Simulation summary

CdPbS$_4$Si in Ama2, no. 40
functional: r2SCAN+rVV10
lattice thermal conductivity in its best direction at 300 K by the Boltzmann equation in r2SCAN: 0.69 W/(m K)

CdI$_6$Zn$_2$ in Fdd2, no. 43, temperature: 300
functional: r2SCAN+rVV10
lattice thermal conductivity in its best direction at 300 K by the Boltzmann equation in r2SCAN: 0.26 W/(m K)
mean lattice thermal conductivity with one isotope of each element at 300 K by the Boltzmann equation in r2SCAN: 0.20 W/(m K)
share of the heat-carrying phonons' scattering that is by four-phonon collisions at 300 K by the Boltzmann equation in r2SCAN: 33.4 %
free path beyond which half of the heat is carried at 300 K by the Boltzmann equation in r2SCAN: 2.6 nm
lattice thermal conductivity along a at 300 K by the Boltzmann equation in r2SCAN: 0.26 W/(m K)
lattice thermal conductivity along b at 300 K by the Boltzmann equation in r2SCAN: 0.19 W/(m K)